We ran r²SCAN on substitutional Si on Ta sites at the (10-12) twin boundary of WC-type TaN (substituting for Ta 1.6 Å from the boundary plane, one solute atom per 0.69 nm²) (remark: not checked against measurements) and found that its energy of the segregated solute minus that of the solute on a substitutional site in bulk TaN is -0.37 eV.